DFT results

According to HSE06, BaBr2O4 (C2/m) has a computed band-gap energy of 3.6 eV.
According to r2SCAN+rVV10, vulcanite CuTe (Pmmn) (no spin) has a computed band-gap energy of 0.0 eV.
At the r2SCAN+rVV10 level, PbBrCl (P4/nmm) shows a computed band-gap energy of 3.1 eV.
At the HSE06 level, TlReO4 (P21) shows a computed band-gap energy of 4.7 eV.